Relaxed structures from a DFT study of Ge on As's site at the B core of the 90° Shockley partial in BAs (F-43m)

They can include metastable forms and reference structures, such as a clean host or a free molecule. Learned potentials proposed many of the starting structures, and made any amorphous part.

The defect in the dipole's cell (As287B288Ge, charge -1), relaxed in r2SCAN:
576
Lattice="16.5858 -16.6472 0.0114 18.557 16.6472 -0.0169 0 0 13.5337" pbc="T T T"
As 17.33 -14.204 0.022
B 19.242 -13.496 0.022
As 13.288 -11.441 0.016
As 19.156 -11.424 0.016
B 15.24 -10.738 0.018
B 21.073 -10.705 0.011
As 9.282 -8.677 0.017
As 15.205 -8.656 0.013
As 21.044 -8.651 0.008
B 17.164 -7.966 0.013
As 17.181 -5.89 0.012
As 22.99 -5.919 0.004
B 24.935 -5.261 0.02
B 7.256 -5.17 0.01
B 13.266 -5.175 0.008
B 19.145 -5.203 0.009
As 24.965 -3.21 0.03
As 7.19 -3.078 0.001
As 13.343 -3.088 0.009
As 19.225 -3.129 0.009
B 3.214 -2.428 0.023
B 15.357 -2.414 0.009
B 21.197 -2.449 0.001
As 15.572 -0.339 0.023
B 0.987 0.355 0.032
B 17.558 0.352 0.004
As 17.79 2.424 0.009
As 29.998 2.377 0.016
As 6.498 2.49 0.005
As 12.057 2.551 0.034
B 25.823 3.015 0.035
B 19.78 3.118 0.006
B 31.939 3.129 0.01
B 13.995 3.18 0.01
As 25.848 5.134 0.016
As 14.074 5.233 0.019
As 19.887 5.194 0.006
B 27.839 5.847 0.005
B 16.02 5.899 0
B 21.87 5.875 0.009
As 16.05 7.961 0.008
As 21.903 7.962 0.006
B 12.188 8.632 0.019
B 17.99 8.659 0.002
B 23.873 8.655 0.01
As 12.182 10.67 0.032
As 17.975 10.73 0.001
As 23.858 10.752 0.003
B 14.103 11.373 -0.003
B 19.912 11.433 0.001
As 19.837 13.509 0.001
B 15.941 14.179 -0.007
B 26.907 -2.583 0.108
As 2.989 -0.338 0.064
B 6.743 0.394 0.075
B 11.603 0.564 0.29
As 27.212 -0.589 0.41
B 9.949 0.559 0.988
As 29.489 -0.556 1.545
As 9.341 2.539 1.524
B 10.282 -5.122 1.649
As 10.304 -3.004 1.589
B 7.371 5.963 1.642
As 14.41 -14.213 1.71
B 16.336 -13.5 1.713
As 16.239 -11.428 1.708
As 22.048 -11.397 1.692
B 12.257 -10.781 1.707
B 18.175 -10.731 1.706
As 12.238 -8.67 1.699
As 18.14 -8.66 1.703
As 23.937 -8.654 1.678
B 8.29 -7.962 1.709
B 14.214 -7.969 1.706
B 20.082 -7.964 1.701
B 25.881 -8.009 1.696
As 25.875 -5.982 1.705
As 14.231 -5.874 1.706
As 20.098 -5.9 1.7
As 8.291 -5.837 1.696
B 16.215 -5.194 1.705
B 22.047 -5.22 1.697
As 22.113 -3.153 1.698
As 4.244 -3.102 1.717
As 16.295 -3.113 1.708
B 29.701 -2.582 1.696
B 24.065 -2.491 1.714
B 6.2 -2.364 1.729
B 12.39 -2.352 1.682
B 18.286 -2.427 1.7
As 18.48 -0.353 1.691
As 24.237 -0.408 1.683
B 20.483 0.342 1.668
B 33.231 0.348 1.684
B 14.694 0.367 1.726
As 14.894 2.443 1.703
As 20.742 2.412 1.69
As 3.644 2.455 1.706
B 28.871 2.983 1.704
B 16.859 3.126 1.702
B 22.778 3.076 1.692
B 5.52 3.194 1.687
B 11.181 3.307 1.688
As 28.828 5.121 1.695
As 16.96 5.198 1.698
As 22.857 5.168 1.697
Ge 11.206 5.316 1.695
B 24.858 5.834 1.717
B 13.15 5.939 1.698
B 18.923 5.89 1.697
As 13.164 7.961 1.705
As 18.962 7.967 1.696
As 24.877 7.956 1.702
B 15.087 8.664 1.698
B 20.921 8.662 1.696
As 15.075 10.713 1.697
As 20.908 10.746 1.695
B 16.993 11.422 1.693
B 22.862 11.457 1.695
As 16.921 13.488 1.686
B 18.83 14.202 1.69
As 18.617 16.292 1.697
B 27.804 -5.323 1.755
As 27.799 -3.296 1.798
As 12.727 -0.282 1.767
B 3.965 0.376 1.768
As 26.738 2.314 1.775
As 6.034 -0.264 1.867
B 26.193 0.284 1.938
As 9.848 -0.237 3.026
B 8.353 3.28 3.243
B 9.406 -2.297 3.291
As 32.278 -0.384 3.343
B 23.303 0.306 3.345
B 30.236 0.31 3.316
As 8.342 5.305 3.317
As 17.335 -14.203 3.404
B 19.244 -13.491 3.406
As 13.283 -11.448 3.397
As 19.155 -11.425 3.397
B 15.238 -10.743 3.397
B 21.074 -10.722 3.39
As 9.28 -8.681 3.398
As 15.205 -8.661 3.395
As 21.042 -8.666 3.389
B 11.251 -7.952 3.386
B 17.164 -7.97 3.394
B 22.973 -7.984 3.376
As 17.182 -5.894 3.393
As 22.975 -5.945 3.386
As 11.258 -5.833 3.369
B 24.916 -5.318 3.391
B 13.254 -5.159 3.398
B 19.144 -5.204 3.391
B 7.308 -5.108 3.397
As 24.929 -3.3 3.397
As 30.64 -3.21 3.408
As 13.31 -3.063 3.407
As 19.224 -3.132 3.389
As 7.298 -2.972 3.392
B 3.197 -2.433 3.4
B 15.342 -2.407 3.404
B 21.188 -2.446 3.386
As 21.35 -0.37 3.371
As 2.972 -0.34 3.415
As 15.553 -0.333 3.439
B 0.995 0.357 3.391
B 11.793 0.395 3.446
B 17.564 0.353 3.409
As 17.795 2.426 3.392
As 23.713 2.364 3.414
As 29.966 2.384 3.376
As 12.02 2.479 3.362
As 6.474 2.56 3.393
B 13.97 3.146 3.391
B 19.788 3.116 3.386
B 31.927 3.118 3.377
As 25.843 5.129 3.434
As 14.062 5.214 3.379
As 19.892 5.195 3.386
B 27.839 5.839 3.395
B 16.012 5.886 3.395
B 21.877 5.879 3.387
B 10.25 5.972 3.382
As 10.249 7.983 3.393
As 16.044 7.953 3.386
As 21.913 7.972 3.385
B 12.192 8.633 3.397
B 17.986 8.654 3.388
B 23.889 8.674 3.39
As 12.188 10.663 3.42
As 17.971 10.726 3.384
As 23.886 10.786 3.384
B 14.1 11.383 3.395
B 19.906 11.427 3.384
As 19.829 13.502 3.38
B 15.938 14.181 3.376
B 26.826 -2.594 3.506
B 25.813 3.009 3.477
B 6.925 0.564 3.693
As 26.515 -0.593 3.809
B 8.57 0.559 4.4
As 24.225 -0.564 4.929
As 9.191 2.523 4.923
As 10.293 -3.005 5.04
B 33.221 0.346 5.047
B 7.367 5.95 5.027
As 14.394 -14.217 5.089
B 16.328 -13.507 5.094
As 16.234 -11.433 5.091
As 22.037 -11.389 5.093
B 12.281 -10.749 5.088
B 18.171 -10.736 5.09
As 12.253 -8.653 5.079
As 18.135 -8.665 5.087
As 23.939 -8.655 5.065
B 8.288 -7.966 5.091
B 14.223 -7.96 5.085
B 20.076 -7.973 5.082
B 25.875 -7.98 5.087
As 25.872 -5.955 5.1
As 14.239 -5.873 5.083
As 20.088 -5.913 5.083
As 8.29 -5.843 5.085
B 27.809 -5.307 5.123
B 16.221 -5.194 5.085
B 22.033 -5.243 5.077
B 10.276 -5.125 5.066
As 22.082 -3.193 5.078
As 4.224 -3.121 5.084
As 16.306 -3.117 5.086
B 24.022 -2.577 5.074
B 29.66 -2.506 5.087
B 6.158 -2.368 5.082
B 18.294 -2.426 5.083
B 12.341 -2.349 5.122
As 18.493 -0.351 5.091
As 29.479 -0.412 5.056
B 20.473 0.347 5.072
B 3.845 0.372 5.12
B 14.579 0.373 5.145
As 14.881 2.442 5.088
As 20.729 2.418 5.083
As 3.639 2.461 5.088
B 16.857 3.122 5.083
B 22.748 3.099 5.084
B 28.954 3.087 5.096
B 5.523 3.214 5.09
B 11.13 3.179 5.054
As 11.167 5.242 5.057
As 16.965 5.197 5.082
As 22.847 5.182 5.084
As 28.879 5.175 5.083
B 13.117 5.896 5.076
B 18.928 5.886 5.081
B 24.845 5.858 5.1
As 13.144 7.946 5.085
As 18.963 7.963 5.078
As 24.871 7.966 5.086
B 15.082 8.636 5.078
B 20.921 8.656 5.078
As 15.072 10.69 5.077
As 20.904 10.739 5.075
B 16.99 11.416 5.075
B 22.855 11.444 5.075
As 16.923 13.488 5.07
B 18.836 14.2 5.072
As 18.63 16.292 5.06
As 27.798 -3.276 5.159
As 5.799 -0.285 5.171
As 12.498 -0.262 5.242
As 26.986 2.348 5.164
B 27.529 0.307 5.325
As 8.677 -0.265 6.404
B 9.136 -2.327 6.664
As 21.428 -0.379 6.729
As 32.355 -0.376 6.749
B 23.481 0.306 6.7
B 30.413 0.306 6.717
As 23.752 2.374 6.745
B 8.349 3.256 6.658
As 8.324 5.283 6.714
As 17.33 -14.205 6.789
B 19.242 -13.496 6.789
As 13.287 -11.441 6.783
As 19.153 -11.424 6.783
B 15.24 -10.738 6.784
B 21.069 -10.705 6.778
As 9.282 -8.677 6.783
As 15.205 -8.656 6.78
As 21.043 -8.651 6.775
B 11.257 -7.963 6.768
B 17.164 -7.966 6.779
B 22.98 -7.966 6.759
As 11.272 -5.855 6.751
As 17.181 -5.89 6.779
As 22.989 -5.918 6.771
B 24.933 -5.256 6.788
B 7.257 -5.169 6.776
B 13.266 -5.176 6.775
B 19.145 -5.203 6.775
As 24.964 -3.207 6.798
As 30.642 -3.226 6.762
As 7.191 -3.076 6.769
As 13.344 -3.089 6.776
As 19.225 -3.129 6.776
B 3.214 -2.429 6.79
B 15.358 -2.415 6.776
B 21.197 -2.449 6.767
As 2.989 -0.338 6.831
As 15.573 -0.34 6.79
B 0.986 0.354 6.799
B 6.743 0.394 6.843
B 17.559 0.351 6.772
As 17.791 2.424 6.776
As 29.998 2.377 6.783
As 6.494 2.489 6.771
As 12.061 2.555 6.787
B 25.823 3.015 6.802
B 19.781 3.118 6.773
B 31.938 3.129 6.777
B 13.999 3.177 6.775
As 25.848 5.134 6.783
As 14.072 5.228 6.772
As 19.89 5.194 6.774
B 27.84 5.847 6.771
B 10.255 5.941 6.753
B 16.018 5.901 6.772
B 21.872 5.876 6.777
As 10.251 7.974 6.758
As 16.05 7.962 6.772
As 21.904 7.962 6.773
B 12.19 8.635 6.78
B 17.991 8.659 6.77
B 23.874 8.655 6.777
As 12.182 10.673 6.798
As 17.975 10.73 6.768
As 23.859 10.752 6.77
B 14.103 11.372 6.762
B 19.912 11.432 6.768
As 19.837 13.509 6.767
B 15.94 14.179 6.76
B 26.907 -2.583 6.875
B 11.606 0.57 7.063
As 27.211 -0.588 7.176
B 9.953 0.564 7.758
As 29.489 -0.556 8.312
As 9.329 2.541 8.291
As 23.934 -8.652 8.445
B 10.282 -5.123 8.415
As 10.305 -3.005 8.356
B 12.389 -2.353 8.449
As 24.236 -0.406 8.449
B 20.484 0.342 8.435
B 7.366 5.964 8.409
As 14.409 -14.214 8.477
B 16.335 -13.5 8.48
As 16.237 -11.428 8.475
As 22.042 -11.398 8.459
B 12.257 -10.782 8.474
B 18.172 -10.732 8.473
As 12.238 -8.67 8.466
As 18.139 -8.66 8.47
B 8.291 -7.962 8.476
B 14.214 -7.97 8.473
B 20.081 -7.963 8.467
B 25.878 -8.005 8.462
As 25.873 -5.977 8.472
As 14.232 -5.876 8.473
As 20.097 -5.899 8.467
As 8.291 -5.836 8.463
B 27.804 -5.321 8.521
B 16.215 -5.195 8.472
B 22.046 -5.219 8.463
As 22.112 -3.152 8.465
As 4.243 -3.102 8.484
As 16.296 -3.114 8.475
B 29.701 -2.582 8.463
B 24.064 -2.488 8.481
B 6.199 -2.364 8.496
B 18.286 -2.427 8.467
As 18.481 -0.354 8.458
As 12.729 -0.281 8.535
B 33.23 0.347 8.451
B 3.964 0.376 8.534
B 14.696 0.366 8.492
As 26.738 2.314 8.542
As 14.897 2.442 8.47
As 20.743 2.411 8.457
As 3.642 2.455 8.473
B 28.872 2.983 8.471
B 16.861 3.126 8.468
B 22.779 3.076 8.459
B 5.519 3.194 8.454
B 11.18 3.305 8.451
As 28.828 5.121 8.462
As 16.962 5.198 8.465
As 22.859 5.168 8.463
As 11.202 5.309 8.46
B 24.86 5.834 8.483
B 13.142 5.932 8.465
B 18.925 5.891 8.464
As 13.157 7.969 8.472
As 18.963 7.967 8.463
As 24.877 7.956 8.469
B 15.088 8.654 8.465
B 20.922 8.663 8.463
As 15.071 10.709 8.464
As 20.909 10.746 8.461
B 16.992 11.418 8.46
B 22.862 11.457 8.462
As 16.919 13.485 8.453
B 18.828 14.199 8.457
As 18.616 16.291 8.464
As 27.799 -3.294 8.565
As 6.034 -0.265 8.634
B 26.193 0.284 8.704
As 9.847 -0.236 9.794
B 8.352 3.276 10.015
B 22.972 -7.983 10.144
As 11.258 -5.833 10.135
B 9.407 -2.297 10.056
As 21.35 -0.37 10.139
As 32.278 -0.384 10.11
B 23.303 0.306 10.112
B 30.236 0.31 10.083
As 29.966 2.384 10.144
As 12.024 2.484 10.143
B 31.926 3.118 10.144
As 8.333 5.299 10.081
B 10.256 5.964 10.142
As 19.828 13.502 10.147
B 15.938 14.18 10.143
As 17.334 -14.204 10.171
B 19.243 -13.491 10.173
As 13.283 -11.448 10.164
As 19.152 -11.425 10.164
B 15.237 -10.744 10.165
B 21.07 -10.722 10.157
As 9.28 -8.681 10.165
As 15.205 -8.662 10.162
As 21.04 -8.666 10.156
B 11.251 -7.952 10.153
B 17.164 -7.97 10.161
As 17.182 -5.894 10.161
As 22.974 -5.944 10.153
B 24.914 -5.314 10.157
B 13.255 -5.16 10.164
B 19.144 -5.204 10.158
B 7.308 -5.108 10.164
As 24.928 -3.297 10.163
As 30.64 -3.21 10.175
As 13.311 -3.065 10.173
As 19.224 -3.132 10.157
As 7.298 -2.971 10.159
B 3.196 -2.433 10.167
B 15.342 -2.407 10.171
B 21.187 -2.446 10.153
As 2.971 -0.341 10.181
As 15.553 -0.333 10.207
B 0.994 0.357 10.157
B 11.791 0.397 10.21
B 17.565 0.352 10.175
As 17.796 2.425 10.16
As 23.713 2.364 10.181
As 6.471 2.558 10.161
B 25.813 3.009 10.244
B 13.975 3.142 10.159
B 19.789 3.116 10.152
As 25.843 5.129 10.201
As 14.06 5.208 10.16
As 19.894 5.195 10.152
B 27.839 5.839 10.162
B 16.01 5.889 10.156
B 21.879 5.879 10.153
As 10.251 7.99 10.157
As 16.045 7.953 10.155
As 21.913 7.972 10.152
B 12.195 8.635 10.169
B 17.987 8.653 10.154
B 23.889 8.674 10.156
As 12.188 10.667 10.189
As 17.971 10.725 10.151
As 23.886 10.786 10.15
B 14.101 11.382 10.163
B 19.906 11.427 10.151
B 26.826 -2.594 10.273
B 6.924 0.562 10.46
As 26.515 -0.592 10.576
B 8.569 0.558 11.169
As 24.225 -0.564 11.697
As 9.19 2.522 11.695
As 12.253 -8.653 11.846
As 23.94 -8.655 11.832
B 20.076 -7.973 11.849
As 20.088 -5.913 11.85
B 22.033 -5.243 11.844
B 10.276 -5.125 11.833
As 22.082 -3.193 11.845
As 10.293 -3.006 11.806
B 24.023 -2.577 11.841
B 6.157 -2.368 11.848
B 18.294 -2.426 11.85
As 29.479 -0.412 11.823
B 20.473 0.347 11.839
B 33.221 0.346 11.814
B 16.857 3.121 11.849
B 11.13 3.179 11.831
As 11.167 5.241 11.837
As 16.965 5.196 11.847
As 28.879 5.175 11.85
B 18.928 5.886 11.844
B 7.367 5.95 11.798
As 18.963 7.963 11.845
B 15.082 8.636 11.847
B 20.921 8.656 11.845
As 15.072 10.69 11.846
As 20.904 10.738 11.841
B 16.99 11.416 11.842
B 22.855 11.444 11.841
As 16.923 13.488 11.837
B 18.836 14.2 11.839
As 18.63 16.292 11.827
As 14.394 -14.217 11.856
B 16.328 -13.507 11.861
As 16.234 -11.433 11.858
As 22.037 -11.389 11.855
B 12.281 -10.749 11.855
B 18.171 -10.736 11.857
As 18.135 -8.665 11.854
B 8.288 -7.966 11.857
B 14.223 -7.96 11.852
B 25.875 -7.981 11.856
As 25.872 -5.955 11.861
As 14.239 -5.873 11.85
As 8.29 -5.843 11.852
B 27.808 -5.307 11.891
B 16.221 -5.194 11.852
As 27.798 -3.276 11.926
As 4.223 -3.121 11.851
As 16.306 -3.117 11.853
B 29.66 -2.506 11.854
B 12.341 -2.349 11.885
As 18.493 -0.351 11.859
As 5.798 -0.286 11.939
B 3.845 0.372 11.886
B 14.578 0.372 11.912
As 26.986 2.348 11.932
As 14.881 2.442 11.861
As 20.729 2.418 11.85
As 3.639 2.461 11.855
B 22.748 3.099 11.851
B 28.954 3.087 11.863
B 5.523 3.214 11.858
As 22.847 5.182 11.851
B 13.118 5.896 11.853
B 24.845 5.858 11.867
As 13.144 7.946 11.858
As 24.871 7.966 11.853
As 12.497 -0.261 12.009
B 27.529 0.307 12.092
As 8.675 -0.27 13.17
B 9.134 -2.33 13.429
B 8.351 3.259 13.43
B 11.256 -7.962 13.535
B 22.981 -7.967 13.527
As 11.272 -5.854 13.517
As 30.642 -3.226 13.529
As 21.428 -0.379 13.496
As 32.355 -0.376 13.516
B 23.482 0.306 13.468
B 30.413 0.306 13.484
As 23.752 2.373 13.512
As 8.332 5.288 13.478
B 10.25 5.946 13.517
As 10.249 7.965 13.523
